Simulation summary

Ca4MnHgO6 (C2/m) | r2SCAN (remark: doubtful: the cell and its end members may not have kept one structure) | energy of mixing ΔE_mix (reference states: Ca2HgO3 and Ca2MnO3, both in space group Immm) -8.769 meV atom⁻¹